Simulation summary

* reaction Mo(EtCp)* → Mo(cyclo[C(CH2CH2)CHCHCHCH])* + H* on Mo(110): rev-vdW-DF2 (remark: this method missed its lab check) transition-state energy relative to the adsorbed reactant 0.69 eV
* CH3C(C)NC(CH3)NC(CH2)CH2* → CH3C(N)NC(CH2)CH2* + CH3CC* on Cu(111): RPBE//rev-vdW-DF2 transition-state energy relative to the adsorbed reactant 1.06 eV
* fragmentation of adsorbed SiI3CH2CHCH2 into CH2CHCH2 and SiI3 adspecies on Si-terminated NiSi2(111): RPBE//rev-vdW-DF2 (remark: only an estimate, as no saddle converged; the reactant is unbound in this method, so this means little) transition-state energy relative to the adsorbed reactant 0.96 eV
* reaction cyclo[CH(SiCl3)CHCHCHCH]* → (Cp)* + SiCl3* on Ni/Si-terminated NiSi(010) (axes b < a < c): r2SCAN+rVV10//rev-vdW-DF2 (remark: the same calculation in rev-vdW-DF2 missed its lab check) transition-state energy relative to the adsorbed reactant 2.04 eV, TS energy vs. gas-phase reactant -0.65 eV
* the reaction Rh(MeCp)(chd)* → Rh(MeCp)* + chd* on Rh(211), chd: 1,3-cyclohexadiene: r2SCAN+rVV10//rev-vdW-DF2 (remark: the same calculation in rev-vdW-DF2 missed its lab check; DFT didn't follow the whole path; the slab's lower magnetic state isn't used) transition-state energy relative to the adsorbed reactant 0.11 eV, TS energy vs. gas-phase reactant -3.59 eV
* SiBrI2* → SiBrI* + I* on the Si-terminated tetragonal MoSi2(112) surface: RPBE//rev-vdW-DF2 (remark: the surface itself rearranges) transition-state energy relative to the adsorbed reactant 0.33 eV
* the reaction MoO(NH2)Cl3* → MoO(NH)Cl3* + H* on Mo/N-terminated β-Mo2N(001): rev-vdW-DF2 (remark: this method missed its lab check) transition-state energy relative to the adsorbed reactant 1.56 eV
* surface reaction NHN(a) → N2(a) + H(a) on the N termination of ε-TaN(10-11): optB88-vdW//rev-vdW-DF2 (remark: the same calculation in rev-vdW-DF2 missed its lab check) transition-state energy relative to the adsorbed reactant 1.37 eV
* SiI* → I* + Si* on Co/Si-terminated CoSi(100): optB88-vdW//rev-vdW-DF2 (remark: the same calculation in rev-vdW-DF2 missed its lab check) transition-state energy relative to the adsorbed reactant 0.16 eV
* the reaction RuCl(CO)2* → RuCl(CO)* + CO* on Ru/Si-terminated CsCl-type RuSi(110): r2SCAN+rVV10//rev-vdW-DF2 (remark: the same calculation in rev-vdW-DF2 missed its lab check) transition-state energy relative to the adsorbed reactant 0.90 eV
* decomposition of surface-bound CH3CH2CH2 to surface-bound CH3CHCH2 and hydrogen adatom on Ir(111): rev-vdW-DF2 (remark: this method missed its lab check) transition-state energy relative to the adsorbed reactant 0.37 eV
* scission of surface-bound Si(CH3)3 into surface-bound Si(CH3)2 and CH3 on the Al termination of θ-CuAl2(001): rev-vdW-DF2 (remark: this method missed its lab check) transition-state energy relative to the adsorbed reactant 0.96 eV
* the reaction C2H5* → CH3CH* + H* on Si-terminated tetragonal WSi2(112): rev-vdW-DF2 (remark: this method missed its lab check; the barrier may be too low, as DFT didn't follow the whole path) transition-state energy relative to the adsorbed reactant 1.53 eV
* elementary step H2* → 2H* on Ru(10-15) in the presence of 5.9 C2H5* per nm², supercell area of 1.35 nm²: rev-vdW-DF2 (remark: this method missed its lab check on clean surfaces' barriers; the layer rearranges into a lower form than its reference; it may split as it lands; the barrier may be too high, as the path starts above the reactants' lowest state; counts from the reactant's rearranged layer; the top may be too high, as its layer is in a higher form than the reactant's; the search may have missed a lower arrangement of the layer) transition-state energy relative to the adsorbed reactant 0.63 eV
* SiCl2N(CH3)2_ad → N(CH3)2_ad + SiCl2_ad on ZrSi2(021) (Si-term., c < a < b): rev-vdW-DF2 (remark: this method missed its lab check) transition-state energy relative to the adsorbed reactant 0.55 eV
* reaction Ru(acac)3* → Ru(CH3C(O)CC(CH3)O)(acac)2* + H* on Al-terminated RuAl(100) precovered with 1.2 acac per nm², 1.61 nm² cell, acac: acetylacetonate: rev-vdW-DF2 (remark: this method missed its lab check on clean surfaces' barriers; the barrier may be too high, as the path starts above the reactants' lowest state) transition-state energy relative to the adsorbed reactant 2.27 eV, ETS(covered) − ETS(clean), both relative to the gas phase 0.00 eV